DFT results

Task: estimate the r2SCAN result for interstitially incorporated Sr in H-containing amorphous SiBCN (8% H) (0 charge state, average over supercells) (remark: the glass is a bond-switching model).
Answer: Bader charge of Sr (at the transition state of migration) 1.61 e, net spin moment (at the transition state of migration) 0.0 μB, distance from Sr to its nearest atom (at the transition state of migration) 2.49 Å and strain energy of the glass (at the transition state of migration) 3.61 eV